Computed values

We ran r2SCAN+D3(BJ) on silver cyanide in P6mm, #183 (remark: doubtful: it relaxed to a cell whose proportions differ from the given one's by over 8%) and found that its electron effective mass is 0.35 m0.

We ran rVV10 on C22H12Te4 in P-1 and found that its formation energy per atom is 0.10 eV atom⁻¹.

We ran DFT-LDA on an atomically thin sheet of HfZrTaS6 (in-plane εxx = εyy = +1.2%) and found that its work function Φ is 5.50 eV.

When TaNb3As4Se4 in C2 is calculated with HSE06 hybrid DFT, the D(E) averaged from about 0.4 eV below to about 0.4 eV above EF is 0.386 states/eV per atom.

We ran HSE06 hybrid DFT on NaAg3HfTe4 in P-43m, #215 and found that its calculated direct gap Eg,dir is 3.007 eV.

When Ta2Mn3Al in P4/mmm, #123 is calculated with PET-OMat-S (machine-learned potential), the volume per atom is 13.8 Å³ per atom.

When Cs2SnCl5Br in I4mm, #107 is calculated with r2SCAN+D3(BJ) (remark: doubtful), the orientationally averaged effective hole mass (harmonic average) is 1.490 m0.

We ran DFT (PBEsol) on MgAu4P2 in P42/mnm, #136 and found that its formation energy per atom is -0.06 eV atom⁻¹.

We ran DFT-LDA on V2RuNi3 in P4/mmm and found that its D(E) averaged from about 0.2 eV below to about 0.2 eV above EF is 1.269 states/eV per atom.

When C2N2Te in Cmce is calculated with r2SCAN+D3(BJ), the electron effective mass is 1.32 m0.

When tantalum digermanide in Pnma, #62 (under uniaxial strain of +1.5% in the [100] direction, other dimensions fixed) is calculated with HISS, the D(E) averaged from about 0.4 eV below to about 0.4 eV above EF is 0.344 states/eV per atom.

When BaTaCoO6 in P312 is calculated with DFT (PBEsol), the total magnetic moment per atom is 0.22 μB/atom.

We ran GW (G0W0@r2SCAN) on Hg2Be3Se3Te2 in Cm (+2% uniaxial strain along [010]) and found that its calculated bandgap energy is 1.61 eV.

We ran DFT-LDA on CuInBr4 in C2/m (+1.2% biaxial strain in the (100) plane) and found that its calculated direct gap Eg,dir is 0.373 eV.

We ran MACE-MPA-0 (machine-learned potential) on LiLa2AgO2Se2 in P-4m2, #115 and found that its arithmetic mean of the Voigt and Reuss shear moduli is 33.34 GPa, its Hill-averaged Young's modulus is 86.28 GPa, its c11 is 135.5 GPa, its c12 is 41.82 GPa, its c13 is 48.50 GPa and its c33 is 89.29 GPa.

We ran r2SCAN meta-GGA on Zr2Co3Ni in R-3m, #166 and found that its a is 4.863 Å, its c is 11.80 Å, its crystallographic density Dx is 8.613 g/cm^3, its nearest-neighbor distance averaged over all atoms is 2.556 Å, its shortest bond length from Zr to its first coordination sphere is 2.834 Å and its longest Zr bond length in the first coordination shell is 2.978 Å.